Simulation summary

Calculations on the N-decorated V_S near the interface between amorphous HfO₂ and monolayer WS₂ (1.5 Å from interface 1, on the WS₂ monolayer side) with HISS (remark: one site in one model; the same calculation in HSE06 missed its lab check) yield a CTL (0/-1) referenced to the VBM of single-layer WS₂ of 0.61 eV.